[transition-state theory on r2SCAN+rVV10 (no better than guessing on published processes)] bare Mo(110) versus bare amorphous HfO2, initial uptake of MoCl5 after the inhibitor (dimethylamino)trimethylsilane (100 Pa; a full layer wherever it stays), precursor at 10 Pa (remark: this method missed its lab check on sticking probabilities; first steps on ideal surfaces, not a film's selectivity; one patch of a glass that a learned potential made; this approach missed its lab check on selectivity; uptake on Mo(110) may be too high; uptake on bare HfO2 may be too high): log10 of the uptake rate on Mo(110) over that on bare HfO2 (250 °C) = 0.0, log10 of the uptake rate on Mo(110) over that on bare HfO2 (400 °C) = 0.0, log10 of the uptake rate on Mo(110) over that on bare HfO2 (550 °C) = 0.0